Within r2SCAN with a full core hole, the O atom (of those within 4 Å) whose 1s level changes most at an O vacancy (charge +2) in amorphous form of InGaZnO$_4$ (remark: such values missed their lab check; a learned potential made the glass; some sites include a lasting rearrangement of the glass) is found to have an onset of the O K-edge absorption (where the cross-section reaches 0.25 Mb, with 1 eV broadening, calibrated to ZnO's measured peak, mean over the 3 sites where it's bonded to 3 In) of 531.15 eV, an onset of the O K-edge absorption (where the cross-section reaches 0.25 Mb, with 1 eV broadening, calibrated to ZnO's measured peak, mean over the 7 sites where it's bonded to 1 In and 2 Ga) of 532.21 eV and an onset of the O K-edge absorption (where the cross-section reaches 0.25 Mb, with 1 eV broadening, calibrated to ZnO's measured peak, mean over the 8 sites where it's bonded to 1 In, 1 Ga and 1 Zn) of 531.67 eV.

Within r2SCAN with half a core hole, an O atom (of a hydroxyl; neighbours Ga at 2.00 Å (which has 5 O), In at 2.22 Å (6 O), In at 2.32 Å (5 O); H at 0.991 Å; 0.99 Å from the defect) at interstitial H (charge +1; as a hydroxyl; nearest metals Ga at 2.5 Å, Ga at 2.6 Å, In at 2.8 Å, Ga at 2.8 Å and In at 2.9 Å) in amorphous In-Ga oxide (In:Ga = 1:5) (1 eV broadening, energy scale calibrated to ZnO's measured peak) (remark: such values missed their lab check; a learned potential made the glass) is found to have an onset of the O K-edge absorption (where the cross-section reaches 0.25 Mb) of 533.84 eV, a centroid of the O K-edge absorption (over 528 to 548 eV) of 540.33 eV, a peak energy of the O K-edge absorption (1st of 2 peaks) of 535.3 eV and a peak energy of the O K-edge absorption (2nd of 2 peaks) of 540.2 eV.